When AuPbBi (P4/nmm) is calculated with r2SCAN, the calculated E<sub>gap</sub> is 0.0 eV.
We ran HSE06 on ZnSi<sub>2</sub>As<sub>2</sub> (I4<sub>1</sub>/amd) and found that its calculated E<sub>gap</sub> is 0.3 eV.